Calculated properties

compound  space group  case  functional  remark  result
Ruddlesden-Popper Ba3Ti2O7  -  (001) film at -2% biaxial strain, space group I4/mmm, the ideal Ruddlesden-Popper cell's axes a ≤ b  PBEsol on r²SCAN+rVV10 geometries  not checked against measurements  mean Born effective charge of Ba along a 2.76 e; mean Born effective charge of Ba along b 2.76 e; mean Born effective charge of Ba along c 2.82 e; mean Born effective charge of Ti along a 7.12 e; mean Born effective charge of Ti along b 7.12 e; mean Born effective charge of Ti along c 5.46 e
Sb (single atom) / free-standing pristine 1L 1T-HfS2  -  -  HSE06+rVV10 on r²SCAN+rVV10 geometries  not checked against measurements; may not be converged  barrier to pass through the sheet from where it lands 3.73 eV
orthorhombic dinickel silicide  Pnma  C trapped at a vacancy of Ni, most stable of the nonequivalent Ni vacancy sites, C with 3 Ni and 3 Si neighbors  r2SCAN  rough, from a coarse k-mesh  relaxation volume -0.2 Å³
amorphous InGaZnO4 (cooled at 3 K/ps)  -  O atom (bonded to 2 In and 1 Ga; 2.64 Å from the defect) at interstitial H (charge -1; as H on metal; nearest metals In at 1.9 Å, In at 2.0 Å, Ga at 2.7 Å, Ga at 2.8 Å and Zn at 3.0 Å)  LAK on r²SCAN geometries  such values missed their lab check; a learned potential made the glass; usually not the lowest form at this charge  quadrupole coupling C_Q of ¹⁷O 4.63 MHz
gaseous Ru(CO)3(NCMe)⁻  -  doublet, anion of: (acetonitrile)tricarbonylruthenium  ωB97X-D3(BJ)  -  Hirshfeld charge on the Ru atom 0.04 e; least positive Hirshfeld charge on one carbonyl ligand -0.35 e; most positive Hirshfeld charge on one carbonyl ligand -0.33 e; Hirshfeld charge on the acetonitrile ligand -0.01 e; Hirshfeld spin population on the Ru atom 0.41; lowest Hirshfeld spin population on one carbonyl ligand 0.10
amorphous In-Zn oxide (In:Zn = 1:5)  -  In atom (bonded to 5 O; 3.84 Å from the defect) at an O vacancy holding one H (charge +1; as H on metal; the missing O was bonded to 1 In and 3 Zn; nearest metals Zn at 1.9 Å, Zn at 2.0 Å, In at 2.4 Å, Zn at 2.8 Å and Zn at 3.1 Å)  HSE06 on r²SCAN geometries  such values missed their lab check, which had only other elements; a learned potential made the glass  quadrupole coupling C_Q of ¹¹⁵In 253 MHz
fluorite calcium difluoride  -  Ca-site vacancy, lowest-energy configuration for each charge state  HSEsol  the supercell may bias an open shell's anisotropy; not checked against measurements  lowest principal value of the elastic dipole (positive if it expands the crystal) (charge -1, Fermi level at the valence band top) 2.6 eV; middle principal value of the elastic dipole (positive if it expands the crystal) (charge -1, Fermi level at the valence band top) 7.2 eV; highest principal value of the elastic dipole (positive if it expands the crystal) (charge -1, Fermi level at the valence band top) 7.6 eV
H2O2-mediated Al–O bond scission in the Al2O3 model cluster Al(OH)2(H2O)-OAl(OH)2(H2O) in water without cleavage of the etchant's O–O bond  -  3 additional explicit water molecules, 1 M etchant, pathway in which the metal first binds the incoming group  ωB97M-V/C-PCM//B3LYP-D4  this method missed its lab check; includes the metal's uptake of water; the metal may hold too few waters; forms with a further bridge, which can be much lower, were left out  Gibbs energy of the product complex relative to the separated reactants (25 °C) 3.5 kJ/mol
α-cristobalite SiO2(101) slab bearing 4.9 single silanols (≡Si-OH) per square nanometer of surface  -  band of the symmetric N-C stretch of CH3 bonded to N (mixed with the rock of CH3 bonded to N; 2 modes per cell) at the reacting site before the step O-Hf(C5H5)(NMe2)2* → O-HfH(C5H5)(NMe2)* + MeN=CH2 (earlier: HfCp(NMe2)3 binds at O-H and loses NMe2 as HNMe2), slab model with a cell area of 1.6 nm²  r²SCAN+rVV10  such values missed their lab check in r2SCAN+rVV10  harmonic wavenumber of the band's lowest mode 937 cm-1; harmonic wavenumber of the band's highest mode 963 cm-1; harmonic wavenumber (as seen by a field normal to the surface) 938 cm-1; harmonic wavenumber (as seen by a field parallel to the surface) 948 cm-1
the gas-phase reaction W(CO)5(CNMe) → W(CO)5 + CNMe  -  CNMe: methyl isocyanide  a collision-limit estimate on PBE0-D3(BJ)  not checked against measurements  log10 of an upper bound on the high-pressure rate constant in s⁻¹ (200 °C) -5.8; log10 of an upper bound on the high-pressure rate constant in s⁻¹ (300 °C) -1.6; log10 of an upper bound on the high-pressure rate constant in s⁻¹ (400 °C) 1.4
Ru(PF3)_ad → Ru_ad + PF3_ad on P/Ru(0001) (5.9 preadsorbed P atoms/nm²)  -  periodic surface cell of 1.02 square nanometres  r²SCAN+rVV10//rev-vdW-DF2  the same calculation in rev-vdW-DF2 missed its lab check on clean surfaces' barriers; the surface itself rearranges; the barrier may be too low, as DFT didn't follow the whole path  activation barrier from the adsorbed reactant 1.68 eV
alpha-cobalt metal  -  Ag–vacancy pair moving on the Co sublattice, path: the lowest for long-range travel within one plane  PBEsol  -  migration barrier 1.13 eV
BaNi2P4  Immm  r2SCAN structure, axes a < b < c  LAK + Boltzmann transport with a constant relaxation time  the same calculation in r2SCAN missed its lab check on Hall coefficients for a constant mean free path  ordinary weak-field Hall coefficient at 295 K (negative if electron-like) (field along a) 2.62 ×10⁻¹⁰ m³/C; ordinary weak-field Hall coefficient at 295 K (negative if electron-like) (field along b) 5.82 ×10⁻¹⁰ m³/C; ordinary weak-field Hall coefficient at 295 K (negative if electron-like) (field along c) 2.50 ×10⁻¹⁰ m³/C; ordinary weak-field Hall coefficient at 295 K (negative if electron-like) (averaged over directions) 3.65 ×10⁻¹⁰ m³/C
gaseous CH2CHCHCH2  -  at 10 Pa with 100 Pa N2 as the bath gas  unimolecular rate theory on ωB97M-V//PBE0-D3(BJ)  this method missed its lab check on main-group rates; faster routes may be missing  log10 of an upper bound on the total one-step unimolecular decomposition rate in s⁻¹ (100 °C) -40.5; log10 of an upper bound on the total one-step unimolecular decomposition rate in s⁻¹ (200 °C) -28.2; log10 of an upper bound on the total one-step unimolecular decomposition rate in s⁻¹ (300 °C) -20.2; log10 of an upper bound on the total one-step unimolecular decomposition rate in s⁻¹ (400 °C) -14.6
elemental silicon  -  Cl interstitial, lowest-energy configuration for each charge state  DD-r²SCAN  -  lowest principal value of the elastic dipole (positive if it expands the crystal) (charge 0) 5.1 eV; middle principal value of the elastic dipole (positive if it expands the crystal) (charge 0) 6.9 eV; highest principal value of the elastic dipole (positive if it expands the crystal) (charge 0) 22.7 eV
oxygen vacancy near the a-HfO2/a-InGaZnO4 interface  -  a-HfO2 side, 5.6 Å from interface 2, site with 3 Hf nearest neighbors  r2SCAN  one site in one model; shallow levels aren't counted; the defect moves or rebonds away from this site; a lower structure may be missing  stable charge across the gap of amorphous InGaZnO4 2 e
HfO2 in non-crystalline form  -  reaction Hf-O + H2 → Hf-H + H-O of one molecule with one Hf-O bond, at one 2 Å bond picked as typical, with the attacked Hf bonded to 5 O, and the leaving O to 4 Hf at angles of 102°, 108° and 123° to the bond, in the product  r²SCAN+rVV10  a learned potential made the glass; other bonds change too; the attacked bond doesn't fully break  Bader charge of the attacked Hf 2.54 e; Bader charge of the leaving O -1.33 e; Bader charge of the molecule's attacking H -0.55 e; Bader charge of the transferred H 0.62 e
amorphous In-Ga-Zn-O (In:Ga:Zn = 1:2:1)  -  H atom (neighbours Zn at 1.78 Å (which has 4 O), Ga at 2.19 Å (5 O); nearest O at 2.11 and 2.59 Å) with the most spin in its sphere at interstitial H (charge 0; as H on metal; nearest metals Zn at 1.8 Å, Ga at 2.2 Å, In at 3.2 Å, In at 3.3 Å and Ga at 3.3 Å)  HSE06 on r²SCAN geometries  a learned potential made the glass; the structure isn't a minimum in HSE06; this form is never the stable one in HSE06  isotropic ¹H hyperfine coupling 1020 MHz; principal ¹H hyperfine value (smallest in size) 1017 MHz; principal ¹H hyperfine value (middle in size) 1021 MHz; principal ¹H hyperfine value (largest in size) 1023 MHz
gaseous Nb(NMe2)4  -  name: tetrakis(dimethylamido)niobium  ωB97M-V//ωB97X-D3(BJ)  not checked against measurements; a ground state's spin is unsure; the ion is at best metastable  adiabatic electron affinity -0.25 eV; anion vertical detachment energy 0.22 eV
rutile TiO2–GeO2 with (100) superlattice ordering  -  layers alternately 5 and 1 cation planes thick, stress-free, space group P2/m, axes in the ideal rutile setting, mechanically clamped single-domain response at 0 K  r²SCAN+rVV10 with PBEsol's Born charges and ε∞  this method missed its lab check; undoped rutile TiO2 comes out much too soft  mean static permittivity 136; static permittivity normal to the layers 68.7; static permittivity along a 68.7; static permittivity along b 92.7; static permittivity along c 248
amorphous MoO3 surface (4.1 OH nm⁻²) representing the native oxide on Mo relative to the amorphous SiO2 surface (4.1 OH nm⁻²)  -  initial uptake of HfCl4 after the inhibitor 3-hexyne (100 Pa; a full layer wherever it stays), precursor supplied at 10 Pa  transition-state theory on optB88-vdW//r²SCAN+rVV10 (no better than guessing on published processes)  r2SCAN+rVV10 missed its lab check on sticking probabilities; first steps on ideal surfaces, not a film's selectivity; one patch of a glass that a learned potential made; the slab has a lower form; this approach missed its lab check on selectivity; uptake on oxidised Mo is rough  log10 of the uptake rate on oxidised Mo over that on SiO2 (150 °C) -2.6; log10 of the uptake rate on oxidised Mo over that on SiO2 (250 °C) -2.9; log10 of the uptake rate on oxidised Mo over that on SiO2 (350 °C) -3.1
a-In-Ga-O (cation ratio In:Ga = 3:1)  -  O atom (bonded to 4 In; 3.91 Å from the defect) at interstitial H (charge +1; as a hydroxyl; nearest metals In at 2.4 Å, Ga at 2.6 Å, In at 2.7 Å, In at 2.9 Å and Ga at 3.2 Å)  HSE06 on r²SCAN geometries  such values missed their lab check; a learned potential made the glass  quadrupole coupling C_Q of ¹⁷O 2.10 MHz
gas-phase reaction TiCp2(NH2)2 → TiCp2(NH2) + NH2  -  -  CCSD(T)//PBE0-D3(BJ)  not checked against measurements  bond dissociation enthalpy at 298 K 235.8 kJ/mol
step HF* + O* → OH* + F* on the (111) facet of Rh  -  -  harmonic transition-state theory on r²SCAN+rVV10//rev-vdW-DF2  the same calculation in rev-vdW-DF2 missed its lab check on barriers; a lower minimum lies just before the saddle; the slab's lower magnetic state isn't used  log10 of the forward rate constant in s⁻¹ (200 °C, per site at unit coverages) 12.3; log10 of the forward rate constant in s⁻¹ (300 °C, per site at unit coverages) 12.0; log10 of the forward rate constant in s⁻¹ (400 °C, per site at unit coverages) 11.8